Relaxed structures from a DFT study of the aqueous equilibrium [Te(HPO4)(OH)5]⁻ ⇌ [Te(PO4)(OH)5]²⁻ + H⁺; ligand, in any protonation state: phosphate

They can include metastable forms and fragments. Learned potentials proposed many of the starting structures.

A dissolved species (5 H, 9 O, 1 P and 1 Te atoms, charge -2, singlet), relaxed in B3LYP-D4 in a continuum of water:
16
pbc="F F F"
Te 0.576 -0.642 0.263
O -2.01 3.016 0.051
P -1.217 1.903 -0.555
O -0.517 1.059 0.623
O -0.149 2.254 -1.567
O -2.24 0.841 -1.203
O 1.826 -2.176 0.095
O -0.376 -1.488 1.805
O 1.807 0.012 1.673
O -0.648 -1.256 -1.021
O 1.727 0.388 -0.973
H -1.767 -0.048 -1.264
H 1.494 -2.759 -0.611
H -1.175 -1.923 1.46
H 1.505 -0.322 2.535
H 1.165 1.141 -1.311

A dissolved species (5 H, 9 O, 1 P and 1 Te atoms, charge -2, singlet), relaxed in B3LYP-D4 in a continuum of water:
16
pbc="F F F"
Te -0.401 -0.153 0.722
O 0.99 -0.405 -0.672
P 1.041 0.524 -2.062
O 2.242 -0.002 -2.806
O 1.166 1.96 -1.548
O -0.31 0.266 -2.735
O 0.994 -0.426 2.106
O -0.758 -2.103 0.767
O -1.833 -0.054 -0.609
O -1.686 0.172 2.169
O -0.126 1.786 0.748
H 1.866 -0.435 1.669
H -0.136 -2.522 1.389
H -1.381 0.063 -1.509
H -2.051 -0.679 2.471
H 0.383 2.008 -0.1

A dissolved species (5 H, 9 O, 1 P and 1 Te atoms, charge -2, singlet), relaxed in B3LYP-D4 in a continuum of water:
16
pbc="F F F"
Te 0.344 0.995 0.137
O -0.359 -0.529 -1.245
P -0.5 -2.036 -0.881
O 0.872 -2.459 -0.225
O -0.887 -2.929 -1.999
O -1.601 -2.102 0.275
O 1.019 2.312 1.478
O 1.752 1.456 -1.223
O -0.903 2.154 -0.622
O 1.532 -0.285 0.842
O -1.063 0.248 1.443
H 1.38 2.131 -1.818
H -1.526 -1.294 0.861
H 0.542 3.15 1.346
H -1.858 0.804 1.359
H 1.257 -1.615 0.272

A dissolved species (5 H, 9 O, 1 P and 1 Te atoms, charge -2, singlet), relaxed in B3LYP-D4 in a continuum of water:
16
pbc="F F F"
Te 0.433 -0.459 -0.4
O -1.225 0.016 0.565
P -1.441 1.506 1.296
O -2.822 1.417 1.893
O -1.286 2.512 0.153
O -0.295 1.597 2.306
O 0.445 1.237 -1.38
O -0.622 -1.174 -1.919
O 1.57 0.225 1.041
O 0.248 -2.219 0.501
O 2.13 -0.983 -1.252
H -0.205 1.848 -0.9
H -0.856 -2.1 -1.728
H 0.967 0.781 1.637
H 1.022 -2.767 0.278
H 1.938 -1.438 -2.091

A dissolved species with 12 outer waters (29 H, 21 O, 1 P and 1 Te atoms, charge -2, singlet), relaxed in B3LYP-D4 in a continuum of water:
52
pbc="F F F"
Te 1.758 -1.124 0.143
O -0.905 2.264 1.423
P -0.339 1.313 0.411
O 0.755 0.392 1.108
O 0.263 1.913 -0.843
O -1.506 0.282 0.002
O 2.904 -2.507 -0.69
O 1.202 -2.328 1.623
O 3.272 -0.622 1.265
O 0.212 -1.538 -0.895
O 2.444 0.211 -1.141
H -1.069 -0.514 -0.422
H 2.41 -2.932 -1.437
H 0.395 -2.835 1.355
H 3.586 -1.36 1.868
H 1.763 0.925 -1.207
O -3.321 1.642 2.541
H -2.416 1.845 2.197
H -3.388 2.134 3.373
O -4.628 2.954 0.435
H -4.28 2.457 -0.342
H -4.274 2.462 1.211
O -2.279 4.513 0.481
H -1.728 3.79 0.858
H -3.179 4.114 0.466
O -1.062 -3.478 0.486
H -0.876 -4.344 0.093
H -0.718 -2.819 -0.17
O -0.424 5.42 -3.887
H -0.826 5.167 -4.731
H -0.804 4.787 -3.229
O 3.95 -4.433 0.981
H 3.525 -3.787 0.366
H 3.253 -5.073 1.191
O 1.823 -2.317 4.281
H 1.446 -3.123 4.665
H 1.489 -2.294 3.353
O -1.458 3.679 -2.037
H -1.776 4.129 -1.217
H -0.768 3.061 -1.689
O -0.231 0.147 -3.087
H -0.152 0.946 -2.532
H -0.035 -0.554 -2.427
O 1.121 -3.449 -2.598
H 1.283 -3.073 -3.476
H 0.62 -2.75 -2.107
O -3.383 1.626 -1.701
H -2.812 1.041 -1.163
H -2.775 2.357 -1.952
O 4.263 -2.49 2.925
H 3.501 -2.546 3.544
H 4.176 -3.276 2.336

A dissolved species with 12 outer waters (29 H, 21 O, 1 P and 1 Te atoms, charge -2, singlet), relaxed in B3LYP-D4 in a continuum of water:
52
pbc="F F F"
Te 1.158 0.081 -1.013
O -0.381 0.411 0.2
P -0.649 1.831 0.98
O -1.999 1.62 1.65
O -0.666 2.905 -0.103
O 0.523 1.985 1.946
O 0.789 1.729 -2.002
O -0.065 -0.843 -2.253
O 2.374 0.966 0.252
O 1.535 -1.588 -0.011
O 2.73 -0.203 -2.148
H 0.205 2.295 -1.414
H -0.368 -1.748 -1.907
H 1.823 1.377 0.982
H 1.397 -2.377 -0.566
H 2.446 -0.497 -3.059
O -3.483 -0.321 0.338
H -2.995 0.375 0.835
H -3.235 -0.148 -0.599
O 0.36 0.164 3.975
H -0.611 0.169 4.127
H 0.479 0.846 3.265
O -2.449 0.236 3.912
H -2.739 -0.645 3.633
H -2.307 0.735 3.065
O -2.627 0.284 -2.252
H -3.095 -0.146 -2.982
H -1.709 -0.068 -2.296
O 4.679 -1.952 -1.214
H 3.984 -1.359 -1.581
H 5.473 -1.754 -1.733
O -2.071 -2.6 0.993
H -1.308 -2.348 1.567
H -2.563 -1.763 0.799
O 1.138 4.923 0.096
H 0.856 5.57 -0.566
H 0.472 4.192 0.032
O 0.259 -2.114 2.402
H 0.752 -1.881 1.587
H 0.326 -1.311 2.974
O 1.635 -1.007 -4.496
H 0.826 -1.106 -3.953
H 1.88 -1.909 -4.752
O -4.15 3.143 0.918
H -4.651 2.563 0.326
H -3.356 2.608 1.166
O 4.575 -0.513 1.225
H 4.724 -1.076 0.436
H 3.795 0.02 0.964
O -0.861 -3.168 -1.342
H -1.34 -2.99 -0.483
H -1.514 -3.592 -1.92
